DFT results

Ba1 S1 Se1 (010) surface (#9), film 9.9 angstroms in thickness; PBE+D3; E_vac − E_VBM 4.36 eV